Relaxed structures from a DFT study of the gas-phase oxidative addition Ru(CO)4 + HF → RuHF(CO)4

They can include metastable forms and fragments. Learned potentials proposed many of the starting structures.

A free molecule (4 C, 1 F, 1 H, 4 O and 1 Ru atoms, singlet), relaxed in ωB97X-D3(BJ):
11
pbc="F F F"
Ru 0.142 0.135 -0.093
C 0.385 -0.971 1.424
O 0.557 -1.628 2.341
C 0.998 -1.136 -1.323
O 1.546 -1.802 -2.054
C -0.244 1.739 0.974
O -0.399 2.702 1.546
C -1.785 -0.382 -0.486
O -2.856 -0.649 -0.732
F -0.002 1.348 -1.689
H 1.66 0.644 0.091

The reactants' complex (4 C, 1 F, 1 H, 4 O and 1 Ru atoms, singlet), relaxed in ωB97X-D3(BJ):
11
pbc="F F F"
Ru -0.031 -0.398 0.683
C 0.979 1.14 1.326
O 1.565 2.067 1.628
C 1.625 -1.139 -0.025
O 2.58 -1.517 -0.514
C -1.022 -1.677 -0.405
O -1.589 -2.375 -1.1
C -1.663 0.649 0.865
O -2.597 1.297 0.889
F 0.096 1.218 -2.086
H 0.059 0.736 -1.262
